DFT results

BLYP predicts that a two-dimensional crystal of BiAs5Se2Te7 (in the BiSb5Se2Te7 lattice) has an electron affinity of 4.65 eV. MS2 predicts that a sheet of GeS has an electron affinity of 3.40 eV. HSE gives a sheet of TiS2 (on the lattice of SnS2) an electron affinity of 5.36 eV. r²SCAN gives a two-dimensional crystal of ordered WSe1.5Te0.5 (uniaxially strained in-plane by +1.5%, normal to a shortest lattice vector) (remark: doubtful) an electron affinity of 3.96 eV. DFT-LDA gives a sheet of GeBiSbTe4 (+1.2% biaxial strain in its plane) (remark: doubtful) an electron affinity of 5.39 eV. GGA-PBEsol gives a two-dimensional crystal of LiInCl4 an electron affinity of 4.65 eV. r²SCAN gives a two-dimensional crystal of Bi2S3 an electron affinity of 4.30 eV. GGA-PBE gives a two-dimensional crystal of ZnAl2O4 an electron affinity of 3.08 eV. HSE predicts that a two-dimensional crystal of GeSe (+1.5% in-plane biaxial strain) has an electron affinity of 3.24 eV. WC gives a sheet of Ga2SeS (remark: doubtful) an electron affinity of 3.88 eV. revPBE predicts that a two-dimensional crystal of Sb2SeTe2 (+0.5% in-plane biaxial strain) (remark: doubtful) has an electron affinity of 4.23 eV. GGA-PBEsol gives a two-dimensional crystal of HfSSe (uniaxial strain εxx = +0.8%, x ∥ shortest lattice vector) (remark: doubtful) an electron affinity of 5.02 eV.